formula & symmetry & case & theory & remark & result \\
\hline
SO2 & P212121 & at 8 GPa & r2SCAN+D3(BJ) & - & calculated bandgap energy 2.24 eV \\
As4BeMgSi2 & I-4 & - & PET-OMAD-S (machine-learned potential) & - & mean atomic volume 21.1 Å³/atom \\
Mg4Te3S & P-43m & - & MS2 & doubtful: it includes the strain energy of another functional's geometry & enthalpy of mixing ΔH_mix from the F-43m end members MgTe and MgS 35.11 meV/atom \\
AsIn4NPSb & Cm & -0.75% uniaxial strain along [010] & optB88-vdW & - & strain energy 0.231 meV/atom; σ_uniaxial (tensile > 0) -0.478 GPa \\